Simulation summary

[PBEsol] Ga3 Mg4 Pt2, (100) slab, roughly 14 angstroms thick, using the ordered phase's crystallographic axes, outermost magnesium atoms replaced by lithium: work function = 3.08 eV
[SG4] Ag2 Al1 Se4 Sr1(001) surface [I222], 11.7 Å thick film (remark: doubtful: it includes the strain energy of another functional's geometry): surface energy = 0.36 J/m2
[HSE06] Ge1 Sb2 Sc2 Te7 [P-3m1], Br on the Te site (next to 3 Sc), 1/21 substitution (remark: doubtful: the moment doesn't fit the electron count, so bands are partly filled on this k-mesh): calculated widest gap near the Fermi level = 0.310 eV, calculated gap between filled and empty levels = 0.000 eV, net spin moment of the cell = 0.500 μB, largest spin moment on one atom = 0.097 μB
[PBEsol+U] O1 V1(001) surface [P4/nmm], 8.9 Å thick film (remark: doubtful): work function = 3.05 eV
[r²SCAN] C3 Hf2 Nb1(10-10) surface [P-3m1], 11.1 Å thick film: mean distance to the nearest neighbour = 2.176 Å, distance between the film's outermost nuclei = 9.914 Å, shortest distance between two atoms = 2.038 Å
[HISS] MgHg2ZnS4 [R3m], (11-20) surface, 6.0 Å film: calculated band gap = 3.07 eV
[r²SCAN] Y3CuAl3Si2 [P31m], Sn substituting for Al, 1 in 9: substitution energy = 0.41 eV
[optB88-vdW] Cu2 Hf1 S3(010) surface [P2_1/m], 3.6 Å thick film: calculated band gap = 1.18 eV
[vdW-DF2] Sc5Pd4Au [P4/mmm] (remark: doubtful: it includes the strain energy of another functional's geometry): formation energy = -0.86 eV/atom
[rVV10] Br4 Nb1 O1 Tl1 [C2], two-dimensional structure, 2L: hole mass (harmonic mean over directions) = 0.542 m_e
[vdW-DF2] La4Ir2Rh [C2/m], (001) surface, 12.6 Å film (remark: doubtful: it includes the strain energy of another functional's geometry): surface energy = 0.77 J/m2
[PBEsol] Ir3PtNi4Si8 [Pm], neutral Ir vacancy (next to 4 Ir and 6 Si), 32-atom cell: density of states within about 0.4 eV of the Fermi level = 0.275 states/eV per atom
[HSE06] AgIn6Au5Sn3 [P1], neutral Sn-on-Au antisite (next to 1 Ag, 6 In and 1 Sn), 30-atom cell: density of states within about 0.4 eV of the Fermi level = 0.292 states/eV per atom
[AM05] B11 TiAg [P4/nmm], vanadium on the Ti site, 1/16 substitution: density of states within about 0.4 eV of the Fermi level = 0.656 states/eV per atom
[PET-MAD-S 1.6 (machine-learned potential)] Br2 Sr2 Te1(11-20) surface [P-3m1], 9.5 Å thick film: surface energy = 0.47 J/m2
[SevenNet-l3i5 (machine-learned potential)] NbCo2Ni [R-3m]: shear modulus (Hill average) = 54.13 GPa, Young's modulus (Hill average) = 149.4 GPa, elastic constant C11 = 292.2 GPa, elastic constant C12 = 187.6 GPa, elastic constant C13 = 156.3 GPa, elastic constant C33 = 293.1 GPa
[BEEF-vdW] Bi1 La2 N1(100) surface [P4/nmm], 4.8 Å thick film (remark: doubtful: it includes the strain energy of another functional's geometry): surface energy = 0.69 J/m2
[r²SCAN] As1 Ga4 In3 P6 [Cm], neutral In monovacancy (site 3 of 3), 28 atoms/cell: mean outward shift of the defect site's first shell of neighbours = -0.106 Å, largest shift of a host atom = 0.279 Å
[TASK] S3 Se5 [P1]: electron effective mass = 0.38 m_e
[HSE06] O3 Ru1 Y1(100) surface [Pnma], 5.8 Å thick film: ionization potential = 5.16 eV
[AK13] Cs1 Rb1 Te3 [Cc], Sb on the Te site (5-fold site), 1/18 substitution: net spin moment of the cell = 1 μB, largest spin moment on one atom = 0.285 μB
[rev-vdW-DF2] Ag1 C1 F3 O3 S1 [R-3], two-dimensional structure, 2L: hole mass (harmonic mean over directions) = 1.692 m_e
[MGGAC] Ga2 Se5 [C2/m], two-dimensional structure, 1L nanosheet: ionization potential = 6.05 eV
[mBEEF] Hf1 Mg2 Pt3(10-10) surface [P-3m1], 11.8 Å thick film: density of states within about 0.2 eV of the Fermi level = 0.485 states/eV per atom
[PET-MAD-S 1.6 (machine-learned potential)] Ag2 B2 S1 Se3 [C2]: shear modulus (Hill average) = 25.43 GPa, Young's modulus (Hill average) = 68.39 GPa, Poisson's ratio (Hill average) = 0.344, longitudinal speed of sound in a polycrystal = 4.317 km/s, transverse speed of sound in a polycrystal = 2.103 km/s, elastic Debye temperature = 267.0 K
[LDA] Ca2Ir3Si [R-3m], Ni substituting for Si, 1 in 4: density of states within about 0.4 eV of the Fermi level = 0.668 states/eV per atom
[SevenNet-l3i5 (machine-learned potential)] Al11 Hf5 [P4mm], Sn on the Al site (site 2 of 7), 1/22 substitution: substitution energy = 0.63 eV
[PBEsol] InGa3PAs3 [R3m], (11-20) surface, 8.1 Å film: electron affinity = 4.02 eV
[PET-OMAD-S (machine-learned potential)] CaZnPH [P63mc]: formation energy = -0.73 eV/atom
[r²SCAN] Al1 Ga4 Rh1 [I4/mcm], Sn on the Al site, 1/4 substitution (remark: doubtful): substitution energy = 0.94 eV
[r2SCAN+rVV10] LaScRhSi2 [I-4m2], neutral Rh vacancy, 25-atom cell: density of states within about 0.4 eV of the Fermi level = 0.410 states/eV per atom
[HSE06] Ga1 La2 Pd4 Pt2 [C2/m]: density of states within about 0.4 eV of the Fermi level = 0.280 states/eV per atom